Formula  Space group  Case  Functional  Remark  Result
beta-Si3N4  -  Al-on-Si substitution, N↑ − N↓ equivalent to 1 μB at q = 0 and 0 μB at q = -1  HISS + one-dimensional multiphonon theory with HSE06 coupling  from an extrapolated curve; near or past the s-wave limit, so it only shows fast capture; such values missed their lab check badly, and real capture can be far faster  direct multiphonon capture cross-section at 300 K (hole capture at charge -1) 2.9e-13 cm²
beta-Ga2O3  -  complex of an O vacancy and the H interstitial, at the O site with 4 Ga neighbors (average distance 2.01 Å), spin moment 0 μB in the +3 charge state and 1 μB in the +2 charge state, with the +2 charge state in a metastable structure  HSE06 + one-dimensional multiphonon theory  one charge is never the lowest (negative U); the pair isn't bound at some charges; from an extrapolated curve; near or past the s-wave limit, so it only shows fast capture; such values missed their lab check badly, and real capture can be far faster  direct multiphonon capture cross-section at 300 K (electron capture at charge +3) 8.8e-12 cm²; direct multiphonon capture cross-section at 150 K (electron capture at charge +3) 1.6e-11 cm²; direct multiphonon capture cross-section at 450 K (electron capture at charge +3) 6.2e-12 cm²; direct multiphonon capture coefficient at 300 K (electron capture at charge +3) 0.00020 cm³/s; activation energy of the capture cross-section near 300 K (electron capture at charge +3) -0.02 eV
monoclinic HfO2  P21/c  Sc on Hf's site next to interstitial H, net spin 1 μB at charge +1 and 0 μB at charge 0  HSE06 + one-dimensional multiphonon theory  the host also self-traps holes; from an extrapolated curve; near or past the s-wave limit, so it only shows fast capture; such values missed their lab check badly, and real capture can be far faster  direct multiphonon capture cross-section at 300 K (hole capture at charge 0) 1.2e-15 cm²; direct multiphonon capture cross-section at 150 K (hole capture at charge 0) 2.3e-16 cm²; direct multiphonon capture cross-section at 450 K (hole capture at charge 0) 2.6e-15 cm²; direct multiphonon capture coefficient at 300 K (hole capture at charge 0) 7.9e-09 cm³/s; activation energy of the capture cross-section near 300 K (hole capture at charge 0) 0.06 eV
4H-SiC  -  Ni-on-Si substitution, at the h site of Si, total magnetic moment 3 μ_B for q = -1 and 2 μ_B for q = -2  DD-r²SCAN + one-dimensional multiphonon theory with HSE06 coupling  such values missed their lab check badly, and real capture can be far faster  direct multiphonon capture cross-section at 300 K (electron capture at charge -1) 3.7e-20 cm²
hexagonal GaN  -  Ga antisite on the N site, N↑ − N↓ equivalent to 0 μB at q = +4 and 1 μB at q = +3  r²SCAN + one-dimensional multiphonon theory with HSE06 coupling  one charge is never the lowest (negative U); from an extrapolated curve; other routes probably dominate; such values missed their lab check badly, and real capture can be far faster  direct multiphonon capture cross-section at 300 K (electron capture at charge +4) 5.8e-20 cm²
diamond cubic Si  -  Bi substitutional, N↑ − N↓ equivalent to 0 μB at q = +1 and 1 μB at q = 0  HSE06 + one-dimensional multiphonon theory  depends on the cell's size; such values missed their lab check badly, and real capture can be far faster  direct multiphonon capture cross-section at 300 K (electron capture at charge +1) 1.4e-14 cm²; direct multiphonon capture cross-section at 150 K (electron capture at charge +1) 2.7e-14 cm²; direct multiphonon capture cross-section at 450 K (electron capture at charge +1) 1e-14 cm²; direct multiphonon capture coefficient at 300 K (electron capture at charge +1) 3e-07 cm³/s; activation energy of the capture cross-section near 300 K (electron capture at charge +1) -0.02 eV
InGaZnO4  P2/m  vanadium (V, which isn't a vacancy) on Ga's site, with its cations ordered, net spin 1 μB at charge +1 and 2 μB at charge 0  HSE06 + one-dimensional multiphonon theory  the carrier changes its orbital on the way; other routes probably dominate; depends on where the coupling is taken; such values missed their lab check badly, and real capture can be far faster  direct multiphonon capture cross-section at 300 K (electron capture at charge +1) 2e-17 cm²; direct multiphonon capture cross-section at 150 K (electron capture at charge +1) 3.5e-18 cm²; direct multiphonon capture cross-section at 450 K (electron capture at charge +1) 4.4e-17 cm²; direct multiphonon capture coefficient at 300 K (electron capture at charge +1) 4.7e-10 cm³/s; activation energy of the capture cross-section near 300 K (electron capture at charge +1) 0.06 eV
alpha-quartz SiO2  P3_221  Pt-on-Si substitution, N↑ − N↓ equivalent to 1 μB at q = +1 and 2 μB at q = 0  DD-r²SCAN + one-dimensional multiphonon theory with HSE06 coupling  the spin is unsure; from an extrapolated curve; depends on where the coupling is taken; such values missed their lab check badly, and real capture can be far faster  direct multiphonon capture cross-section at 300 K (hole capture at charge 0) 1.1e-19 cm²
monoclinic ZrO2  P2_1/c  H interstitial, total spin moment of 1 μB in the 0 charge state and 0 μB in the -1 charge state, with a metastable structure in the 0 charge state  HSE06 + one-dimensional multiphonon theory  one charge is never the lowest (negative U); the host also self-traps holes; other routes probably dominate; near or past the s-wave limit, so it only shows fast capture; depends on where the coupling is taken; such values missed their lab check badly, and real capture can be far faster  direct multiphonon capture cross-section at 300 K (hole capture at charge -1) 8.4e-16 cm²; direct multiphonon capture cross-section at 150 K (hole capture at charge -1) 8.6e-16 cm²; direct multiphonon capture cross-section at 450 K (hole capture at charge -1) 1.3e-15 cm²; direct multiphonon capture coefficient at 300 K (hole capture at charge -1) 5.4e-09 cm³/s; activation energy of the capture cross-section near 300 K (hole capture at charge -1) 0.02 eV
hafnium zirconium oxide (HfZrO4)  Pc  Co-on-Hf substitution, total spin moment of 4 μB in the +1 charge state and 5 μB in the 0 charge state, with a metastable structure in the +1 charge state  HSE06 + one-dimensional multiphonon theory  the same atoms are lower as another defect; may be a broken-symmetry spin state; the host also self-traps holes; from an extrapolated curve; near or past the s-wave limit, so it only shows fast capture; such values missed their lab check badly, and real capture can be far faster  direct multiphonon capture cross-section at 300 K (hole capture at charge 0) 3.6e-15 cm²; direct multiphonon capture cross-section at 150 K (hole capture at charge 0) 2e-15 cm²; direct multiphonon capture cross-section at 450 K (hole capture at charge 0) 5.2e-15 cm²; direct multiphonon capture coefficient at 300 K (hole capture at charge 0) 2.7e-08 cm³/s; activation energy of the capture cross-section near 300 K (hole capture at charge 0) 0.03 eV
corundum (Al2O3)  -  S-on-O substitution, N↑ − N↓ equivalent to 1 μB at q = +1 and 0 μB at q = 0  r²SCAN + one-dimensional multiphonon theory with HSE06 coupling  one charge is never the lowest (negative U); from an extrapolated curve; such values missed their lab check badly, and real capture can be far faster  direct multiphonon capture cross-section at 300 K (hole capture at charge 0) 2.5e-15 cm²
CuAu-I ordered InGaAs2  P-4m2  Nb on Ga's site, net spin 1 μB at charge +1 and 2 μB at charge 0  HSE06 + one-dimensional multiphonon theory  other routes probably dominate; such values missed their lab check badly, and real capture can be far faster  direct multiphonon capture cross-section at 300 K (electron capture at charge +1) 7.9e-22 cm²; direct multiphonon capture cross-section at 150 K (electron capture at charge +1) 9.1e-22 cm²; direct multiphonon capture cross-section at 450 K (electron capture at charge +1) 6.7e-22 cm²; direct multiphonon capture coefficient at 300 K (electron capture at charge +1) 4.8e-14 cm³/s; activation energy of the capture cross-section near 300 K (electron capture at charge +1) -0.01 eV
Ge-I  -  complex of a Bi substitutional and a lattice vacancy, N↑ − N↓ equivalent to 2 μB at q = -1 and 1 μB at q = -2  r²SCAN + one-dimensional multiphonon theory with HSE06 coupling  the spin is unsure; depends on the cell's size; from an extrapolated curve; other routes probably dominate; such values missed their lab check badly, and real capture can be far faster  direct multiphonon capture cross-section at 300 K (hole capture at charge -2) 1.4e-24 cm²